First-principles data

Calculations on antimony in Cmce with LDA yield a density of states within about 0.4 eV of the Fermi level of 0.270 states/eV per atom.
Calculations on Mo3ReS8 in Imm2 ((010)-plane biaxial strain: +1%) with r2SCAN+D3(BJ) yield a density of states within about 0.4 eV of the Fermi level of 0.294 states/eV per atom, an energy relative to the unstrained cell of 2.189 meV/atom and a mean in-plane stress, positive in tension of 2.064 GPa.